DFT results

cristobalite-like GeSe2 (space group I-42d), Au on Ge's site by r2SCAN+rVV10 (remark: the spin is unsure) => Au site-projected magnetic moment inside the PAW augmentation sphere, defect charge +2 0.14 Bohr magnetons, Au site-projected magnetic moment inside the PAW augmentation sphere, defect charge 0 0.10 Bohr magnetons, Au site-projected magnetic moment inside the PAW augmentation sphere, defect charge -2 0.24 Bohr magnetons
YAG (Y₃Al₅O₁₂) (space group Ia3̄d), Au_Al, Wyckoff 24d, CN = 4 (O), d_avg = 1.77 Å by DFT-r2SCAN (remark: the spin is unsure) => Au site-projected magnetic moment inside the PAW augmentation sphere, defect charge +3 0.10 Bohr magnetons, Au site-projected magnetic moment inside the PAW augmentation sphere, defect charge +2 0.31 Bohr magnetons, Au site-projected magnetic moment inside the PAW augmentation sphere, defect charge +1 0.18 Bohr magnetons, Au site-projected magnetic moment inside the PAW augmentation sphere, defect charge -1 0.44 Bohr magnetons